Computed values

[GGA-PBEsol] InGa4BSb6 (P3m1): bulk modulus = 53 GPa
[HSE] PdRh2Zn3 (P4/mmm): density of states within about 0.2 eV of the Fermi level = 0.290 states/eV per atom
[DFT-LDA] Al2MgSe4 (I-42m) (remark: without LO-TO splitting): top optical phonon = 416 cm⁻¹
[r2SCAN+rVV10] CoPdRuW (Pmmm) (remark: doubtful: it includes the strain energy of another functional's geometry): energy of formation = 0.1 eV per atom
[r²SCAN] AlIrTiZn (F-43m): energy of formation = -0.8 eV per atom
[HSE] NaHS (sodium hydrosulfide) (P2_1/m): theoretical band gap = 4.4 eV
[r²SCAN] β-HfMo2O8 (C2/c), +1% biaxial strain in the (001) plane: lowest optical phonon at the zone centre (negative if imaginary) = 68.42 cm⁻¹
[r2SCAN+SOC] BiIn2Ni4SbTi4 (I-4), -1.5% biaxial strain in the (001) plane: volume = 17 Å³ per atom